Computed values

Compound & System & Method & Remark & ¹⁷O NMR quadrupolar coupling parameter C_Q [MHz] \\
\hline
amorphous In-Ga-Zn oxide (In:Ga:Zn = 2:3:1) & O atom (bonded to 2 In, 1 Ga and 1 Zn; 3.59 Å from the defect) (the lower in coupling of 2 such) at an O vacancy holding two H (charge +2; as one H on metal and a hydroxyl; the missing O was bonded to 1 In and 2 Ga; nearest metals Ga at 1.9 Å, In at 2.1 Å, Ga at 2.5 Å, In at 3.1 Å and Ga at 3.5 Å) & LAK on r²SCAN geometries & such values missed their lab check; a learned potential made the glass & -2.72 \\